First-principles data

Q: What does DFT-LDA give for Al<sub>3</sub>P<sub>2</sub>As (P3m1)?
A: The energy of formation is -0.55 eV per atom.

Q: What does PBE+D3(BJ) give for Ca<sub>3</sub>Ga<sub>2</sub>O<sub>5</sub>Cl<sub>2</sub> (I4/mmm)?
A: The energy of formation is -2.46 eV per atom.

Task: estimate the PET-MAD-S 1.6 (machine-learned potential) result for PbCdCs2I6 (Fm-3m).
Answer: energy of formation -1.30 eV per atom

Q: What does vdW-DF give for Sc<sub>2</sub>AuZnGe<sub>2</sub> (Pmm2)?
A: The energy of formation is -0.49 eV per atom.

Task: estimate the PBE+U result for Cs<sub>3</sub>Ni<sub>2</sub>F<sub>7</sub> (I4/mmm).
Answer: energy of formation -2.65 eV per atom

Q: What does PET-OMat-S (machine-learned potential) give for Ta<sub>2</sub>Nb<sub>2</sub>WSi<sub>5</sub> (R-3m)?
A: The energy of formation is 0.01 eV per atom.

Task: estimate the GGA-PBEsol result for Zr3GeO8 (P-4m2).
Answer: energy of formation -2.96 eV per atom

Task: estimate the r²SCAN+D3(BJ) result for BiSbS<sub>2</sub> (P3m1) (remark: doubtful: it includes the strain energy of another functional's geometry).
Answer: energy of formation -0.34 eV per atom

Task: estimate the r²SCAN+rVV10 result for Ge<sub>3</sub>C (P3m1).
Answer: energy of formation 0.57 eV per atom

Q: What does GGA-PBE give for Hf<sub>5</sub>CoBi<sub>3</sub> (P6<sub>3</sub>/mcm)?
A: The energy of formation is -0.17 eV per atom.

Q: What does r²SCAN give for Cu<sub>2</sub>SnGeO<sub>6</sub> (R3) (remark: doubtful: it includes the strain energy of another functional's geometry)?
A: The energy of formation is -1.24 eV per atom.

Task: estimate the GGA-PBE result for Co<sub>4</sub>GeSi<sub>3</sub> (Pmc2<sub>1</sub>) (remark: doubtful: it includes the strain energy of another functional's geometry).
Answer: energy of formation -0.38 eV per atom